Simulation summary

| compound | space group | system | theory | result |
|---|---|---|---|---|
| Ti5Mo | P-1 | neutral V_Mo, 36 atoms per supercell | GGA-PBEsol | density of states within about 0.4 eV of the Fermi level 1.370 states/eV per atom |
| MgCdHgTe3 | Cm | - | GGA-PBEsol | lowest optical phonon at the zone centre (negative if imaginary) 27.37 cm⁻¹ |
| Ge5Si3 | Amm2 | - | HSE | theoretical widest gap near the Fermi level 0.843 eV; theoretical gap between filled and empty levels 0.843 eV |
| Hf2Zn2Ga | Cmmm | - | r²SCAN | energy of formation -0.3 eV per atom |